| compound | space group | experiment | functional | result |
|---|---|---|---|---|
| Pt$_2$NiMg | P4/mmm, No. 123 | - | r²SCAN | R(450 nm) 53 %; R(550 nm) 60 %; R(633 nm) 67 %; R(650 nm) 67 % |
| Na2CoGaO4 | R-3m | - | r2SCAN+U | energy separation ΔE to the next valence band 0.25 eV |
| LaEu2SnN | P4/mmm | - | r2SCAN+rVV10 | ε″ (interband, 0.5 eV) 23; ε″ (interband, 0.75 eV) 16; ε″ (interband, 1 eV) 15; ε″ (interband, 1.25 eV) 14; ε″ (interband, 1.5 eV) 14; ε″ (interband, 2 eV) 13 |
| Ru-1212 (RuCu$_2$GdSr$_2$O$_8$) | P4/mbm, No. 127 | RuCu2GdSr2O8 (P4/mmm): ordered moment = 1.18 μB (for Ru, approximate; moment direction disputed, neutron powder diffraction) | r²SCAN | Ru atomic magnetic moment μ(Ru) 1.48 Bohr magnetons |